Simulation summary

Q: What does r2SCAN+rVV10 give for a surface In atom (bonded to 3 As, and to O of the adsorbate; 0.2 Å below the adsorbate-free surface's top heavy atom) beside the adsorbed product of the step H2O → OH* + H* (H2O dissociates at a bond to H) on InAs(110) (clean surface) (θ = 0.64 nm⁻²) (remark: the product may have lower forms)?
A: The d_min(In–As) is 2.61 angstrom, the max. In-As bond distance is 2.76 angstrom and the surface–adsorbate In–O bond length is 2.01 angstrom.